Simulation summary

Li2InGaO4 (I-4), at 6 GPa by HSE06 (remark: without LO-TO splitting) -> maximum zone-center phonon frequency (no LO-TO splitting) 697 1/cm
Li2PbGeS4 (I-42m), -2.4% uniaxial strain along [001] by r²SCAN (remark: without LO-TO splitting) -> maximum zone-center phonon frequency (no LO-TO splitting) 392 1/cm
Ir5Si (Cmmm) by PBEsol (remark: without LO-TO splitting) -> maximum zone-center phonon frequency (no LO-TO splitting) 252 1/cm
In2MnZnF6 (Fm-3m), +2% biaxial strain in the (110) plane, other dimensions held by MACE-MPA-0 (machine-learned potential) (remark: without LO-TO splitting) -> maximum zone-center phonon frequency (no LO-TO splitting) 393 1/cm
AcSCl (F-43m), -1% biaxial strain in the (111) plane by r²SCAN (remark: without LO-TO splitting) -> maximum zone-center phonon frequency (no LO-TO splitting) 225 1/cm
SrLaPt2Zn2 (P-3m1) by PBEsol (remark: without LO-TO splitting) -> maximum zone-center phonon frequency (no LO-TO splitting) 193 1/cm
SrTe (P63/mmc) by optB88-vdW (remark: without LO-TO splitting) -> maximum zone-center phonon frequency (no LO-TO splitting) 167 1/cm
Sc2As (P4/nmm) by LDA (remark: without LO-TO splitting) -> maximum zone-center phonon frequency (no LO-TO splitting) 293 1/cm
Heusler FeCo2Ge (Fm-3m), +0.8% uniaxial strain along [111] by r²SCAN (remark: without LO-TO splitting) -> maximum zone-center phonon frequency (no LO-TO splitting) 254 1/cm
selenium dioxide (SeO2) (C2/c) by r²SCAN+D3(BJ) (remark: doubtful: it relaxed to a cell whose proportions differ from the given one's by over 8%; without LO-TO splitting) -> maximum zone-center phonon frequency (no LO-TO splitting) 761 1/cm
Cd3HgSTe3 (Pm) by HSE06 (remark: without LO-TO splitting) -> maximum zone-center phonon frequency (no LO-TO splitting) 242 1/cm
Ta3VC2 (Pm) by PBEsol (remark: without LO-TO splitting) -> maximum zone-center phonon frequency (no LO-TO splitting) 719 1/cm
NiAuAgIn (I-4m2) by MACE-MPA-0 (machine-learned potential) (remark: without LO-TO splitting) -> maximum zone-center phonon frequency (no LO-TO splitting) 150 1/cm
Rb2SnHg2Te4 (C2/m) by PBEsol (remark: without LO-TO splitting) -> maximum zone-center phonon frequency (no LO-TO splitting) 140 1/cm
Nb3Ru (Fm-3m), at 15 GPa by HSE06 (remark: without LO-TO splitting) -> maximum zone-center phonon frequency (no LO-TO splitting) 257 1/cm
CaCrF6 (R-3) by PBEsol (remark: without LO-TO splitting) -> maximum zone-center phonon frequency (no LO-TO splitting) 637 1/cm